First-principles data

r²SCAN gives Ti₅AuGa₄ (space group P4/mmm, #123) a density of states at the Fermi energy including spin-orbit interaction of 0.61 per eV per atom. r2SCAN+rVV10 predicts that Rb₂Pm₂US₆ (space group C2/m, #12) has a number of electrons in occupied 4p states per Rb atom of 6.0, an occupied Rb 4p band centre relative to the VBM of -11.14 eV, a number of electrons in occupied 5d states per Pm atom of 1.8, a number of electrons in occupied 6d states per U atom of 2.3, a number of electrons in occupied 5f states per U atom of 2.8 and an occupied U 5f band centre relative to the VBM of -0.71 eV. r2SCAN+SOC gives AgGaTeSe (space group I2₁2₁2₁, #24) a SO split-off energy of 0.48 eV, a valence-band spin splitting Δv of 28 meV, a valence-band spin-splitting coefficient α of 0.51 eV Å, a conduction-band spin splitting Δc of 0.00 meV and a spin-splitting coefficient αCB of 0.09 eV Å. r²SCAN gives CoPd (space group Pmma) a log-log slope of magnetic moment versus volume of 0.17 and a bulk modulus of elasticity of 188 GPa.